Calculated properties

Calculations on interstitial C in monoclinic HfO2 (space group P21/c) (net spin 1 μB at charge +3 and 0 μB at charge +2, in a metastable form at charge +2) with HSE06 (remark: one charge is never the lowest (negative U); such values missed their lab check) yield a full width at half maximum of the emission band at 0 K for electron capture at charge +3 of 0.61 eV.
Calculations on silver replacing gallium in InGaZnO₄ (space group P2/m) (cation-ordered structure, total magnetic moment 0 μB for q = 0 and 1 μB for q = -1) with HSE06 (remark: such values missed their lab check) yield a luminescence band width at 0 K for capture of a hole by the defect with charge -1 of 0.47 eV.